Compound & System & Method & Remark & Result \\
\hline
gaseous Sc(iPr)Cl & name: chloro(isopropyl)scandium & ωB97M-V//ωB97X-D3(BJ) & not checked against measurements & ionization energy (adiabatic) 5.80 eV \\
gaseous LaCl3(thf) & name: trichloro(tetrahydrofuran)lanthanum & r²SCAN-D4//ωB97X-D3(BJ) & not checked against measurements & ionization energy (adiabatic) 9.23 eV; adiabatic electron affinity 0.63 eV; E(neutral) − E(anion) at the anion's equilibrium geometry 1.16 eV \\
gaseous Cu(hfac)2 & name: bis(hexafluoroacetylacetonato)copper & PBE0-D3(BJ)//ωB97X-D3(BJ) & not checked against measurements; a ground state's spin is unsure & ionization energy (adiabatic) 9.44 eV \\
gaseous GeCl4(NH3) & name: amminetetrachlorogermanium & CCSD(T)//ωB97X-D3(BJ) & not checked against measurements; DFT may falsely share the charge between the ion's pieces & adiabatic ionization energy (AIE) with the cation as a loose complex of fragments 9.64 eV \\
gaseous PhPO3H2 & name: phenylphosphonic acid & CCSD(T)//ωB97X-D3(BJ) & not checked against measurements & ionization energy (adiabatic) 9.35 eV \\
gaseous SbMe(NEtMe) & name: (ethylmethylamido)(methyl)antimony & ωB97M-V//ωB97X-D3(BJ) & not checked against measurements & ionization energy (adiabatic) 6.34 eV \\
gaseous AlMe2(NC4H8) & name: dimethyl(pyrrolidino)aluminium & ωB97M-V//ωB97X-D3(BJ) & not checked against measurements & ionization energy (adiabatic) 7.42 eV \\
gaseous SbH2(NEt2) & name: (diethylamido)dihydridoantimony & PBE0-D3(BJ)//ωB97X-D3(BJ) & not checked against measurements; the ion is at best metastable & ionization energy (adiabatic) 7.22 eV; adiabatic electron affinity -0.15 eV; E(neutral) − E(anion) at the anion's equilibrium geometry 1.10 eV \\